First-principles data

Task: estimate the DFT (PBE) result for the (010) face of m-hafnium(IV) oxide (5.2 Å thick) (remark: doubtful: it includes the strain energy of another functional's geometry).
Answer: specific surface energy 2.6 J m-2

Q: What does DFT (r2SCAN) give for the (11-20) face of MgSnCS (R3m) (5.7 Å thick) (remark: doubtful: it includes the strain energy of another functional's geometry)?
A: The specific surface energy is -0.2 J m-2.

Task: estimate the rev-vdW-DF2 result for the (11-20) face of HfNbC2 (R-3m) (9.7 Å thick) (remark: doubtful: it includes the strain energy of another functional's geometry).
Answer: specific surface energy 3.7 J m-2

Q: What does SevenNet-l3i5 (machine-learned potential) give for the (10-10) surface of RuCo (P-3m1) (6.9 Å film)?
A: The specific surface energy is 3.3 J m-2.

Q: What does DFT (PBE) give for the (010) face of Ta2VC3 (Immm) (6.5 Å thick) (remark: doubtful: it includes the strain energy of another functional's geometry)?
A: The specific surface energy is 1.5 J m-2.

Task: estimate the DFT (PBEsol) result for the (100) face of GaAl2N3 (Cmc2_1) (9.4 Å thick).
Answer: specific surface energy 2.4 J m-2

Task: estimate the PET-MAD-S 1.6 (machine-learned potential) result for the (100) face of monoclinic gallium sesquioxide (6.0 Å thick).
Answer: specific surface energy 0.6 J m-2

Task: estimate the PBE+D3(BJ) result for the (010) surface of GeSiO4 (Cmmm) (6.1 Å film) (remark: doubtful: it includes the strain energy of another functional's geometry).
Answer: specific surface energy 1.1 J m-2

Task: estimate the PET-OMAD-S (machine-learned potential) result for the (001) face of monoclinic zirconium(IV) oxide (10.6 Å thick) (remark: doubtful: the cells may differ in a second way, such as a distortion that only some of them made, so their differences needn't come from the stated change).
Answer: specific surface energy 1.5 J m-2
In the lab, ZrO2 (monoclinic, P21/c) shows a mean surface energy of 3.4 J/m² (surface enthalpy, anhydrous surface, averaged over facets, calorimetry on nanoparticles).

Q: What does PET-MAD-S 1.6 (machine-learned potential) give for the (11-20) face of InAlPAs (R3m) (6.1 Å thick)?
A: The specific surface energy is 0.8 J m-2.

Q: What does PET-OMat-S (machine-learned potential) give for the (11-20) face of RhCo (P-6m2) (8.0 Å thick)?
A: The specific surface energy is 2.4 J m-2.

Task: estimate the DFT (PBE) result for the (10-10) face of wurtzite indium monophosphide (7.2 Å thick).
Answer: specific surface energy 0.5 J m-2
Experimentally, InP (F-43m) has a surface energy of 0.86 J/m² ((110) face, fracture surface energy).

Task: estimate the DFT (LDA) result for the (110) face of cubic trisodium bismuthide (10.8 Å thick) (remark: doubtful: it includes the strain energy of another functional's geometry).
Answer: specific surface energy 0.4 J m-2

Q: What does PET-OMat-S (machine-learned potential) give for the (11-20) face of In2Ga3P5 (R3m) (5.9 Å thick)?
A: The specific surface energy is 0.7 J m-2.

Q: What does DFT (LDA) give for the (001) face of lead metagermanate (PbGeO3) (C2/m) (20.1 Å thick) (remark: doubtful: it includes the strain energy of another functional's geometry)?
A: The specific surface energy is 0.5 J m-2.

Q: What does PBE+D3 give for the (110) surface of MgZnO2 (P4/mmm) (6.4 Å film) (remark: doubtful: it includes the strain energy of another functional's geometry)?
A: The specific surface energy is 1.1 J m-2.

Task: estimate the DFT (PBE) result for the (100) face of zirconium titanate (ZrTiO4) (C2/m) (15.4 Å thick).
Answer: specific surface energy 1.1 J m-2

Task: estimate the DFT (PBE) result for the (11-20) face of ferroelectric lithium metaniobate (R3c) (5.1 Å thick) (remark: doubtful: it includes the strain energy of another functional's geometry).
Answer: specific surface energy 0.8 J m-2

Q: What does DFT (PBE) give for the (100) face of zirconium cobalt trihydride (ZrCoH3) (Cmcm) (5.3 Å thick) (remark: doubtful: it includes the strain energy of another functional's geometry)?
A: The specific surface energy is 1.8 J m-2.

Q: What does rev-vdW-DF2 give for the (110) face of rock-salt stannous selenide (Fm-3m) (10.5 Å thick)?
A: The specific surface energy is 0.6 J m-2.

Q: What does DFT (LDA) give for the (010) face of W5Mo (Cmmm) (6.8 Å thick) (remark: doubtful: it includes the strain energy of another functional's geometry)?
A: The specific surface energy is 3.8 J m-2.

Q: What does DFT (r2SCAN) give for the (100) face of MnP-type tungsten monophosphide (8.5 Å thick) (remark: doubtful: it includes the strain energy of another functional's geometry)?
A: The specific surface energy is 2.4 J m-2.

Task: estimate the DFT (PBEsol) result for the (010) surface of Ge2SeTe (Cm) (6.1 Å film).
Answer: specific surface energy 0.4 J m-2

Q: What does SevenNet-0+D3(BJ) (machine-learned potential) give for the (10-10) face of caesium hexafluorozirconate (Cs2ZrF6) (P-3m1) (16.1 Å thick)?
A: The specific surface energy is 0.3 J m-2.